First-principles data

When an O atom (bonded to 2 In and 1 Ga; 3.10 Å from the defect) at an O vacancy (charge +2; the missing O was bonded to 1 In, 1 Ga and 2 Zn; nearest metals Zn at 1.6 Å, In at 2.3 Å, Zn at 2.3 Å, Ga at 2.7 Å and In at 3.4 Å) in amorphous InGaZnO4 (cooled at 270 K/ps) is calculated with HSE06 on r2SCAN geometries (remark: such values missed their lab check; a learned potential made the glass), the NQCC C_Q for ¹⁷O is 4.79 MHz.